DFT results

With HSE06, we obtain for YLaO3 (R-3) ((11-20) biaxial strain, ε = +0.75%) a lattice parameter c of 15.66 angstrom, a theoretical density of 5.690 g cm⁻³, a mean nearest-neighbor separation of 2.279 angstrom, a distance from yttrium to the closest atom in its first coordination shell of 2.255 angstrom, a longest Y–X distance (X = first-shell neighbor) of 2.341 angstrom and a strain along the (11-20) plane normal of -0.681 %.